Calculated properties

Formula	System	Functional	Remark	Result
surface reaction RuOF$_{4}$(ads) + BH$_{2}$(ads) → RuOF$_{3}$(ads) + BH$_{2}$F(ads) on Ru(0001)	-	rev-vdW-DF2	this method puts whole depositions too far uphill; a bond is so stretched that an adsorbate may be little more than its pieces	surface reaction energy ΔE, each adsorbate in its own cell -1.35 eV
reaction AlH(N(CH3)2)* → AlH* + N(CH3)2* on Al-terminated θ-CuAl2(001)	-	rev-vdW-DF2	this method puts whole depositions too far uphill	surface reaction energy ΔE, each adsorbate in its own cell 0.39 eV
non-crystalline Al$_{2}$O$_{3}$ with 7.2 surface OH groups per square nanometer	reaction Mo(MeCp)(CO)2(NO) → Mo(MeCp)(CO)(NO)* + CO (Mo(MeCp)(CO)2(NO) = dicarbonyl(methylcyclopentadienyl)(nitrosyl)molybdenum) at a full inhibitor layer of bis(dimethylamino)dimethylsilane (bound by SiMe2(NMe2)2 + H* → SiC4H12N* + C2H7N; 1.8 per nm²), A = 1.11 nm² per cell	HSE06-D3(BJ)//r²SCAN+rVV10	not checked against measurements; one patch of a glass that a learned potential made; the slab has a lower form	final-state energy with products adsorbed, relative to reactants at infinite separation 0.57 eV; reaction energy from the separated reactants to the separated products 0.75 eV
clean (110) surface of tungsten	reaction C5H13O2Si* + H2O → C5H14O2Si + OH* at a full inhibitor layer of trimethoxy(propyl)silane (bound by Si(nPr)(OMe)3 → SiC5H13O2* + CH2O* + ½ H2; 2.0 per nm²), A = 1.48 nm² per cell	optB88-vdW//r²SCAN+rVV10	r2SCAN+rVV10 missed its lab check on layers' densities and losses; the reference surface relaxed to a lower form	reaction energy from the separated reactants to the separated products 0.79 eV
reaction MoO(acac)2(OH)* → MoO(acac)2* + OH* on Mo(110)	acac: acetylacetonate	rev-vdW-DF2	this method puts whole depositions too far uphill	surface reaction energy ΔE, each adsorbate in its own cell -0.71 eV
Cl/Si$_{0.5}$Ge$_{0.5}$(100)-(2×1) (two Cl per dimer, one on each atom)	reaction Cl* + Ge2H6 → H* + GeH2(GeH3)Cl, A = 1.22 nm² per cell	r²SCAN+rVV10	not checked against measurements; one random arrangement of the alloy	final-state energy with products adsorbed, relative to reactants at infinite separation 0.04 eV; reaction energy from the separated reactants to the separated products 0.23 eV; desorption energy E$_{des}$ of the gas-phase product 0.19 eV
otherwise hydrogen-covered silicon (110) surface	reaction SbCl3(g) → SbCl2* + Cl* (dissociative adsorption) at two bonded surface atoms (bare Si and bare Si), A = 1.25 nm² per surface cell	HSE06-D3(BJ)//r²SCAN+rVV10 with a ωB97M-V cluster correction	not checked against measurements	product energy referenced to the separated reactants -3.10 eV
(101)-oriented alpha-cristobalite SiO$_{2}$ with a silanol number of 4.9 OH/nm2 (all single silanols)	reaction O-SiHMe2* + H → O-SiMe2* + H2 (hydrogen abstraction by a radical; following O-H* + SiH2Me2 → O-SiHMe2* + H2; the grafted Si is bonded to one O of the surface), in-plane supercell area of 1.63 nm²	HSE06-D3(BJ)//r²SCAN+rVV10 with a CCSD(T) cluster correction	not checked against measurements	reaction energy from separated reactants to separated products -0.41 eV; reaction energy ΔE$_{r}$ before product desorption, referenced to the separated reactants -0.45 eV; desorption energy of the gaseous byproduct 0.04 eV
splitting of SiH$_{2}$N(CH$_{3}$)$_{2}$* into N(CH$_{3}$)$_{2}$* and SiH$_{2}$* on the CoSi$_{2}$(111) surface with silicon as the outermost layer	-	optB88-vdW//rev-vdW-DF2	not checked against measurements	surface reaction energy ΔE, each adsorbate in its own cell 0.35 eV
CH$_{3}$F* → CH$_{3}$* + F* on the Al-terminated RuAl(100) surface	-	rev-vdW-DF2	not checked against measurements	surface reaction energy ΔE, each adsorbate in its own cell -2.74 eV
elementary step Ir(CO)$_{3}$* + * → Ir(CO)$_{2}$* + CO* on Ir(111)	-	optB88-vdW//rev-vdW-DF2	this method puts whole depositions too far uphill	surface reaction energy ΔE, each adsorbate in its own cell -0.31 eV
elementary step Pt(CH$_{2}$)(CH$_{3}$)* + * → Pt(CH$_{3}$)* + CH$_{2}$* on Pt(111)	-	optB88-vdW//rev-vdW-DF2	this method puts whole depositions too far uphill	surface reaction energy ΔE, each adsorbate in its own cell 0.41 eV
elementary step MoI* + H* → Mo* + HI* on Mo$_{3}$Si(110) with Si termination	-	optB88-vdW//rev-vdW-DF2	this method puts whole depositions too far uphill	surface reaction energy ΔE, each adsorbate in its own cell 1.71 eV
clean TiO$_{2}$ anatase (101)	reaction HfCl3* → HfCl2* + Cl* (further dissociation; following HfCl4 → HfCl3* + Cl*; the grafted Hf is bonded to three O of the surface), A = 1.16 nm² per surface cell	HSE06-D3(BJ)//r²SCAN+rVV10	not checked against measurements	ΔE$_{rxn}$ 0.07 eV; reaction energy to the product at the most stable site found -0.10 eV
SiCl$_{2}$ transfer from adsorbed cyclo[CH(SiCl$_{2}$)CHCHCHCH] to the Si-terminated PtSi(011) surface (indexed with b < a < c) to leave adsorbed Cp	-	optB88-vdW//rev-vdW-DF2	not checked against measurements	surface reaction energy ΔE, each adsorbate in its own cell 0.71 eV
disordered RuO$_{2}$ on Ru(0001) with an OH density of 3.8 nm⁻² (ruthenium native-oxide model)	reaction OH* + aniline → NHPh* + H2O, A = 1.57 nm² per cell	rev-vdW-DF2//r²SCAN+rVV10	not checked against measurements; its electronic state is in doubt; one patch of a glass that a learned potential made	final-state energy with products adsorbed, relative to reactants at infinite separation -0.69 eV; reaction energy from the separated reactants to the separated products 0.13 eV; desorption energy E$_{des}$ of the gas-phase product 0.82 eV
the reaction MoO2Cl* → MoO2* + Cl* on Si-terminated tetragonal MoSi2(112)	-	optB88-vdW//rev-vdW-DF2	this method puts whole depositions too far uphill; the surface itself rearranges	surface reaction energy ΔE, each adsorbate in its own cell -0.27 eV
otherwise clean Si(001)-(2×1) with the first atom dimerised to one C atom	reaction H* + H* → H2(g) (recombinative desorption) at neighbouring atoms of two dimers in one row (Si-H and Si-H), A = 2.36 nm² per surface cell	r²SCAN+rVV10	not checked against measurements	overall reaction energy, products separated 1.73 eV; reaction energy with products still adsorbed 1.74 eV; desorption energy E$_{des}$ (gaseous product) -0.01 eV
amorphous HfO2 with 6.7 OH per nm²	reaction O-[C4H12NSi]* + Hf(NMe2)4 → O-Hf(NMe2)3* + [C4H12NSi]NMe2 (Hf(NMe2)4 = tetrakis(dimethylamido)hafnium) at a full inhibitor layer of bis(dimethylamino)dimethylsilane (bound by SiMe2(NMe2)2 + H* → SiC4H12N* + C2H7N; 1.7 per nm²), less one molecule per cell,, 1.19 nm² cell	r²SCAN+rVV10	not checked against measurements; one patch of a glass that a learned potential made; other bonds change too	final-state energy with products adsorbed, relative to reactants at infinite separation -1.47 eV
step in which adsorbed Al(CH$_{3}$)$_{3}$ and adsorbed ScCl$_{3}$ react to give adsorbed Al(CH$_{3}$)$_{3}$Cl and adsorbed ScCl$_{2}$ on Al/Sc-terminated Al$_{3}$Sc(111)	-	rev-vdW-DF2	this method puts whole depositions too far uphill; an adsorbate has partly split	surface reaction energy ΔE, each adsorbate in its own cell 1.05 eV
the reaction MoO2(NH)Br2* + H* → MoO2(NH)Br* + HBr* on Mo/N-terminated β-Mo2N(001)	-	rev-vdW-DF2	this method puts whole depositions too far uphill; the program warned about an electronic state	surface reaction energy ΔE, each adsorbate in its own cell 0.81 eV
bare C54-TiSi$_{2}$(001) slab	reaction HfCl4 → HfCl3* + Cl* at a full inhibitor layer of acetic acid (bound by AcOH → C2H3O2* + H*; 3.2 per nm²), A = 1.57 nm² per cell	rev-vdW-DF2//r²SCAN+rVV10	not checked against measurements; the slab has a lower form	final-state energy with products adsorbed, relative to reactants at infinite separation -1.26 eV
the reaction HCN* → CH* + N* on Al-terminated Al3Ta(110)	-	RPBE//rev-vdW-DF2	not checked against measurements	surface reaction energy ΔE, each adsorbate in its own cell -0.39 eV
PO* → O* + P* on Ru/Si-terminated CsCl-type RuSi(110)	-	r²SCAN+rVV10//rev-vdW-DF2	not checked against measurements	surface reaction energy ΔE, each adsorbate in its own cell -0.26 eV
amorphous MoO$_{3}$ slab with a surface OH density of 4.1 per nm², modeling the native oxide on molybdenum	reaction Ru(dmbd)(CO)3 → C9H9O3Ru* + H* (by C-H scission; Ru(dmbd)(CO)3 = tricarbonyl(2,3-dimethylbutadiene)ruthenium), A = 1.46 nm² per cell	optB88-vdW//r²SCAN+rVV10	not checked against measurements; one patch of a glass that a learned potential made	final-state energy with products adsorbed, relative to reactants at infinite separation -0.77 eV
decomposition of adsorbed Si$_{3}$H$_{8}$ to adsorbed SiH$_{3}$SiH$_{2}$ and adsorbed SiH$_{3}$ on Co/Si-terminated CoSi(100)	-	r²SCAN+rVV10//rev-vdW-DF2	not checked against measurements; an adsorbate has partly split; the slab's lower magnetic state isn't used	surface reaction energy ΔE, each adsorbate in its own cell -0.43 eV
clean (111) surface of copper	reaction Mo(MeCp)(CO)2(NO) → C8H6MoNO3* + H* (by C-H scission; Mo(MeCp)(CO)2(NO) = dicarbonyl(methylcyclopentadienyl)(nitrosyl)molybdenum), A = 0.88 nm² per cell	optB88-vdW//r²SCAN+rVV10	not checked against measurements	final-state energy with products adsorbed, relative to reactants at infinite separation -0.34 eV
reaction Ni(tmeda)Cl2* → Ni(CH3N(CH3)CH2CHN(CH3)CH3)Cl2* + H* on Ni-terminated δ-Ni2Si(100) (axes b < a < c)	tmeda: tetramethylethylenediamine	optB88-vdW//rev-vdW-DF2	this method puts whole depositions too far uphill	surface reaction energy ΔE, each adsorbate in its own cell -0.69 eV
Ir(CH$_{2}$CHCH$_{2}$)$_{2}$* → Ir(CH$_{2}$CHCH$_{2}$)(CH$_{2}$CHCH)* + H* on Al/Ir-terminated IrAl(110)	-	optB88-vdW//rev-vdW-DF2	this method puts whole depositions too far uphill; a bond is so stretched that an adsorbate may be little more than its pieces	surface reaction energy ΔE, each adsorbate in its own cell -0.94 eV
decomposition of adsorbed Hf(NH)Cl$_{3}$ to adsorbed HfCl$_{3}$ and adsorbed NH on Hf/N-terminated HfN(100)	-	RPBE//rev-vdW-DF2	this method puts whole depositions too far uphill; the program warned about an electronic state	surface reaction energy ΔE, each adsorbate in its own cell 2.02 eV
the reaction Ti(NH3)F4* → Ti(NH2)F4* + H* on N/Ti-terminated TiN(100)	-	optB88-vdW//rev-vdW-DF2	this method puts whole depositions too far uphill	surface reaction energy ΔE, each adsorbate in its own cell 0.40 eV
reaction Ta(N(CH3)2)2* + H* → Ta(N(CH3)2)* + HN(CH3)2* on N-terminated ε-TaN(10-11)	-	r²SCAN+rVV10//rev-vdW-DF2	this method puts whole depositions too far uphill	surface reaction energy ΔE, each adsorbate in its own cell 1.13 eV